DFT results

crystal; case; theory; remark; O 1s binding energy shift in the initial-state approximation, relative to the O mean in the pristine film [eV]; initial-state ΔBE(O 1s) vs. the same atom without the defect [eV]
amorphous multicomponent oxide with In, Ga and Zn cations in a mole ratio of 1:1:2; "O atom (neighbours Ga at 1.79 Å (which has 4 O), Zn at 1.97 Å (4 O), In at 2.06 Å (5 O); 2.7 Å from the defect) at an O vacancy (charge +2; the missing O was bonded to 2 Ga and 1 Zn; nearest metals Zn at 2.6 Å, Ga at 2.9 Å, Ga at 3.0 Å, Zn at 3.1 Å and Zn at 3.2 Å)"; r2SCAN; "not checked against measurements; a learned potential made the glass; includes a lasting rearrangement of the glass; without the cell's charged background, about 0.2 eV higher per unit of positive charge; with the core hole its sign may differ"; 0.66; 0.75